{"compound": "triclinic Mo₃MgS₄", "space_group": "P1", "system": "V_S⁰", "method": "r2SCAN+rVV10", "change of the net moment by a vacancy [μB]": 0.00}
{"compound": "orthorhombic PbO₂", "space_group": "Pnma", "method": "DFT-r2SCAN", "shear modulus [GPa]": 41, "Young's modulus [GPa]": 110}
{"compound": "monoclinic MoTa₃₅N₁₈(001) surface", "space_group": "Cm", "method": "DFT-r2SCAN", "surface energy [J/m2]": 3.0}
{"compound": "MoSn15Ge16Si31As", "space_group": "P1", "method": "DFT-r2SCAN", "remark": "the magnetic order is undecided", "net magnetic moment [μB/atom]": 0.0}
{"compound": "ThMn2SiC", "space_group": "Cmcm", "method": "SCAN", "largest atomic moment [μB]": 2.61, "magnetisation [T]": 0.00, "size of the spin polarisation at Fermi level [%]": 0.00, "lead of parallel spins over the best other order [meV per magnetic atom]": -188}
{"compound": "rhombohedral Ni₈WSb", "space_group": "R3̄m", "method": "DFT-r2SCAN", "volume [Å³/atom]": 12}
{"compound": "4H-MnSrO₃", "space_group": "P6₃/mmc", "method": "DFT-r2SCAN", "largest atomic moment [μB]": 2.38, "magnetisation [T]": 0.00, "lead of parallel spins over the best other order [meV per magnetic atom]": -105, "measured": "MnSrO3 (cubic perovskite, Pm-3m): ordered moment = 2.6 μB (for Mn)"}
{"compound": "tetragonal Na₂MgAl₂SiO₁₂P₂", "space_group": "I4₁/acd", "method": "DFT-r2SCAN", "formation energy [eV/atom]": -2.8}
{"compound": "hexagonal AlTe(0001) surface", "space_group": "P6₃/mmc", "system": "against: TiO2", "method": "r2SCAN+rVV10", "semilocal ionisation energy [eV]": 4.65, "semilocal electron affinity [eV]": 3.91}
{"compound": "AgBiCu23As7S32", "space_group": "Cm", "method": "r2SCANh", "formation energy [eV/atom]": -0.3}
{"compound": "CaNb3O6", "space_group": "Immm", "method": "DFT-HSE06", "theoretical least direct gap [eV]": 0.49}
{"compound": "monoclinic Au₆HfY", "space_group": "P2₁/m", "method": "DFT-r2SCAN", "bulk modulus [GPa]": 135}
{"compound": "LaAc3O3(O2)3", "space_group": "P-1", "method": "DFT-HSE06", "net magnetic moment [μB/atom]": 0.0}
{"compound": "triclinic Cu₄₇PdGe₆(001) surface", "space_group": "P1", "method": "the study of adsorption in HSE06 (starting from r2SCAN's structures)", "remark": "on one of two sides that nearly tie", "adsorption energy of H by HSE06 [eV]": 0.35, "adsorption energy of H less that of CO by HSE06 [eV]": 0.87}
{"compound": "monoclinic Ba₄CeMn₃P₈O₃₂", "space_group": "C2/m", "method": "r2SCAN+U", "volume [Å³/atom]": 14}
{"compound": "orthorhombic Pd₃Ta₂Te₅", "space_group": "Pnma", "method": "rev-vdW-DF2", "density [g/cm³]": 8.95, "energy above competing phases [meV/atom]": -4, "states at Fermi level [per eV per atom]": 0.21}
{"compound": "orthorhombic KGdC₂O₆", "space_group": "Pmc2₁", "method": "DFT-r2SCAN", "density [g/cm³]": 4.16, "energy above competing phases [meV/atom]": 25, "cohesive energy [eV/atom]": 5.98}
{"compound": "HfSnO4", "space_group": "P21212", "system": "(001) surface", "method": "DFT-r2SCAN", "surface energy [J/m2]": 1.5}
{"compound": "CuSi2N3", "space_group": "Cmc21", "method": "r2SCAN+rVV10", "density [g/cm³]": 4.56, "energy above competing phases [meV/atom]": 126, "cohesive energy [eV/atom]": 5.61}
{"compound": "orthorhombic Na₇O₆P", "space_group": "Pna2₁", "system": "element: Na, temperature: 600, vacancies: 2", "method": "PET-MAD corrected by r2SCAN, by classical dynamics", "remark": "an upper limit", "log10 of Na's tracer diffusion coefficient (or its upper limit) at 600 K with 2% of its sites empty, in dynamics under a potential corrected by DFT [cm²/s]": -5.69, "log ionic conductivity of Na (or its upper limit) at 600 K with 2% of its sites empty [log₁₀ of S/cm]": -0.47}
{"compound": "rhombohedral TaGaPb₂O₆", "space_group": "R3", "system": "V_O⁰, O-rich", "method": "DFT-r2SCAN", "formation energy [eV]": 4.9}
{"compound": "tetragonal Cr₅C₄", "space_group": "I4/m", "method": "DFT-r2SCAN", "bulk modulus [GPa]": 194}
{"compound": "triclinic W₈CoCu₇O₃₂", "space_group": "P1", "method": "DFT-HSE06", "theoretical band gap [eV]": 2.8}
{"compound": "rhombohedral Ba₆BiAlB₆O₁₈", "space_group": "R3̄", "method": "r2SCAN+rVV10", "density [g/cm³]": 5.36, "energy above competing phases [meV/atom]": -15, "cohesive energy [eV/atom]": 6.35}